Simulation summary

| formula | symmetry | functional | result |
|---|---|---|---|
| trigonal PtPdBa6 | P312, #149 | r2SCAN meta-GGA | net spin moment 0.0 Bohr magnetons per atom |
| BaSn(BO3)F | Pm | r2SCAN+rVV10 | average volume per atom 16 Å^3/atom |